Simulation summary

[HSE06] orthorhombic-I HfO2 (010) surface (Pbca), slab thickness = 5.0 Å: calculated E_g = 5.41 eV [lab value: bulk HfO2 (phase not stated): band gap = 5.8 eV (approximate value)]
[HSE06] RuLa2Ca (100) surface (C2/m), slab thickness = 18.8 Å: calculated E_g = 0.00 eV
[PBEsol+DMFT] CoNi4 (I4/m), (001) surface, 6.9 Å film: calculated E_g = 0.00 eV
[HSE03] Rh5Sc6Ge (001) surface (Immm), slab thickness = 20.5 Å: calculated E_g = 0.00 eV